orthorhombic Rh8Zn5B4 (rhodium zinc boride) (Cmmm) by r²SCAN => bulk modulus 217 GPa
triclinic C3H11N6O3PS2 (P-1) by r²SCAN+rVV10 => distance to the next valence band 0.01 eV
monoclinic CsPdRu2O8 (cesium palladium ruthenium oxide) (C2/m) by r²SCAN => mean Bader basin volume (Cs) 36.0 Å³, mean Bader basin volume (Pd) 12.7 Å³, mean Bader basin volume (Ru) 12.7 Å³, mean Bader basin volume (O) 15.7 Å³
K2NaSnAs2 (Ibam) by r²SCAN+rVV10 => absorption of a small sphere in water (400 to 700 nm) 12 μm²/μm³, absorption of a small sphere in water (700 to 1350 nm) 3.4 μm²/μm³